Simulation summary

When a sheet of MoTaS2Te2 is calculated with PBEsol, the mean distance to the closest neighbouring atom is 2.540 Å, the thickness between the outermost atoms is 3.887 Å, the cell parameter a is 3.364 Å, the b-axis lattice constant is 5.795 Å and the average Mo-site bond length (6 nearest neighbors) is 2.636 Å.